Computed values

NbTaC2 (010) (space group C2/m), 7.9 Å film; DFT-PBEsol; DOS near E_F (about ±0.2 eV) 0.502 states/eV per atom
ZrCoP2 (space group P4/nmm), Hf_Zr, 12.5% Hf; DFT-PBE; DOS near E_F (about ±0.4 eV) 0.619 states/eV per atom
rutile-type silicon(IV) oxide (001), 8.1 Å film; DFT (r2SCAN) (remark: doubtful: it includes the strain energy of another functional's geometry); surface energy γ 2.80 J/m²; vs lab value: SiO2 (amorphous): mean surface energy = 0.259 J/m² (296 K, heat of solution)
α-trisilicon tetranitride (space group P31c), Al_Si (site 2 of 2), 1 in 12; DFT-PBE; lattice parameter a 7.890 angstrom; c 5.654 angstrom; average distance from the dopant site to its 4 nearest neighbors 1.844 angstrom; atomic volume change ΔΩ/Ω_0 1.730 %